r2SCAN gives hexagonal Y2O3 in P-3m1 a bulk modulus B of 151 GPa. As measured, Y2O3 (Ia-3) has a bulk modulus of 145 GPa.
r2SCAN predicts that ScIr2 in P63/mmc has a bulk modulus B of 237 GPa.
r2SCAN gives Mn3InC in Pm-3m a bulk modulus B of 114 GPa.
r2SCAN predicts that mackinawite (FeS) in P4/nmm has a bulk modulus B of 23 GPa. In the lab, FeS (phase not stated) shows a bulk modulus of 73 GPa.